| Compound | Space group | Case | Functional | Remark | Magnetic moment [μ_B/atom] |
|---|---|---|---|---|---|
| Mn2CuSn | Ama2 | (100) surface, 6.4 Å film | LDA | - | 1.63 |
| NiCu intermetallic | - | (100) film, about 8 Å thick ({111} on the underlying cubic axes), with Fe for the outermost Cu | GGA-PBEsol | doubtful | 0.97 |
| 1T-CrTe2 | P-3m1 | sheet, 4 layers | LDA | - | 0.81 |
| dhcp Co | P63/mmc | (0001) surface, 6.1 Å film | GGA-PBE | - | 1.65 |
| orthorhombic CoTe2 | Pnnm | - | GGA-PBEsol | doubtful | 0.11 |
| VAlSe2Te2 | Pm, #6 | sheet, 2 layers | LDA | - | 0.09 |
| cobalt nickel fluoride (CoNiF4) | Cmmm, #65 | (010) facet, 13.3 Å film | r2SCAN+rVV10 | - | 0.83 |
| L10 NiFe | P4/mmm | (101) surface, 10.1 Å film | r²SCAN | - | 1.79 |